rVV10 gives a sheet of AgHS [Aem2] (1 layer) a VBM depth below vacuum of 5.54 eV.

PBEsol predicts that the BaTeSe2 (001) surface [C2/c, monoclinic] (7.2 Å thick) has a VBM depth below vacuum of 4.62 eV.

optB88-vdW predicts that the Bi2SrO6 (11-20) surface [P-31m, trigonal] (5.6 Å thick) has a VBM depth below vacuum of 7.41 eV.

BEEF-vdW predicts that the TcKO3 (001) surface [P2_1/m, monoclinic] (13.0 Å thick) has a VBM depth below vacuum of 3.93 eV.

r2SCAN+D3(BJ) gives the VTlCs2Se4 (100) surface [I-42m, tetragonal] (4.2 Å thick) a VBM depth below vacuum of 5.25 eV.

r2SCAN gives the (11-20) surface of AlB3P2As2 [P3m1] (6.7 Å film) a VBM depth below vacuum of 5.35 eV.

r2SCAN predicts that the ordered Mg0.5Zn0.5Se (010) surface [Pmc2_1, orthorhombic] (14.2 Å thick) has a VBM depth below vacuum of 6.11 eV.

HSEsol+SOC predicts that the (110) surface of Ge2STe [P21/m] (9.9 Å film) has a VBM depth below vacuum of 5.36 eV.

r2SCAN gives the P4N6O (010) surface [Pnnm, orthorhombic] (3.4 Å thick) a VBM depth below vacuum of 6.10 eV.

PBEsol gives the (100) surface of NdSeF [P4/nmm] (6.0 Å film) a VBM depth below vacuum of 4.83 eV.

HSE06+D3 gives an ultrathin sheet of ordered HfS0.5Se1.5 [P2/m, monoclinic] (layer number N = 1) a VBM depth below vacuum of 6.23 eV.

r2SCAN gives the cesium dibromoiodide (11-20) surface [R-3m, rhombohedral] (6.4 Å thick) a VBM depth below vacuum of 6.44 eV.

r2SCAN+rVV10 gives a sheet of HfSnPtS6 [P312] (2 layers) a VBM depth below vacuum of 6.85 eV.

HSE06 predicts that the ordered In0.5Ga0.5P (010) surface [Cm, monoclinic] (6.0 Å thick) has a VBM depth below vacuum of 5.72 eV.

HSE06 gives the aluminum niobate (010) surface [C2/c, monoclinic] (5.0 Å thick) a VBM depth below vacuum of 7.85 eV.

HSEsol gives the SnMg3Se4 (100) surface [I-42m, tetragonal] (6.1 Å thick) a VBM depth below vacuum of 5.80 eV.

rev-vdW-DF2 predicts that the (100) surface of Mg2ZnN2 [C2/m] (9.3 Å film) has a VBM depth below vacuum of 4.80 eV.

HLE17 predicts that the TiHf2O6 (001) surface [P4_2/mnm, tetragonal] (9.4 Å thick) has a VBM depth below vacuum of 6.59 eV.

r2SCAN+rVV10 gives an ultrathin sheet of PtSn2HfSe8 [Cm, monoclinic] (layer number N = 1) a VBM depth below vacuum of 5.97 eV.

HSE06 predicts that the ordered AlAs0.6Sb0.4 (11-20) surface [R3m, rhombohedral] (6.2 Å thick) has a VBM depth below vacuum of 5.54 eV.

PBEsol gives the ordered Ba0.25Sr0.75S (110) surface [P4/mmm, tetragonal] (6.1 Å thick) a VBM depth below vacuum of 4.26 eV.

r2SCAN gives the TaYN2O (110) surface [Pmc2_1, orthorhombic] (9.0 Å thick) a VBM depth below vacuum of 4.58 eV.

HSE06 predicts that the SnPb4S4Se (010) surface [Cm, monoclinic] (4.2 Å thick) has a VBM depth below vacuum of 5.12 eV.

PBEsol gives the (110) surface of Fr5Br2I3 [C2/m] (15.2 Å film) a VBM depth below vacuum of 5.13 eV.